Calculated properties

GdZnAsO (space group No. 129), (102) surface plane, ZnO-terminated, with As beneath / DFT (r2SCAN) / surface energy per unit area: 0.74 J/m^2
ScSbSe3 (space group No. 11), Te_Sb / DD-RSH-CAM / (+1/-1) thermodynamic transition level above the valence band edge: 0.37 eV / (+1/-1) thermodynamic transition level below the conduction band edge: 0.87 eV
BaSe2 (space group No. 15), V_Se / hybrid DFT (HSE06) / (0/-2) thermodynamic transition level above the valence band edge: 1.36 eV / (0/-2) thermodynamic transition level below the conduction band edge: 0.28 eV
zinc blende GaAs, O_As-Be_Ga complex / hybrid DFT (HSE06) (remark: the host may rearrange around Be_Ga–O_As(-2)) / (0/-2) thermodynamic transition level above the valence band edge: 1.18 eV / (0/-2) thermodynamic transition level below the conduction band edge: 0.16 eV
NaMgF3 (space group No. 62), (001) surface plane, terminated by 2 F, with F beneath, from the bulk band edges / hybrid DFT (HSE06) / CBM depth below vacuum: 0.73 eV
FeV2S4 (space group No. 12), (110) surface plane, S-terminated, with V beneath / DFT (r2SCAN) / displacement of surface sulfur atoms away from the middle of the slab: 0.13 Å
AgCuHgSiS4 (space group No. 82), (112) surface plane, terminated by a half layer of S, with S and AgCuHgSi beneath, from the bulk band edges / DFT (r2SCAN) / CBM depth below vacuum: 5.32 eV
CdZnS2 (space group Pna21), Cd vacancy / r2SCAN with HSE06 band edges (remark: further charges may be stable) / E_ZPL (electron capture, initial charge -1): 1.49 eV / Franck–Condon shift for electron capture at charge -1: 0.33 eV / mean phonon energy of the q → q − 1 electron-capture transition with q = -1: 24 meV / lower-bound Huang-Rhys factor for capture of an electron by the defect with charge -1: 14.0 / classical barrier for nonradiative electron capture in the -1 charge state: 0.99 eV / PL peak position for radiative electron capture by the -1 charge state: 1.15 eV